Within r²SCAN, substitutional Ga on the Mn site in tetragonal KMnF<sub>3</sub> (space group I4/mcm) (1 in every 8 substituted) is found to have a calculated widest gap near the Fermi level of 1.187 eV and a calculated gap between filled and empty levels of 0.744 eV.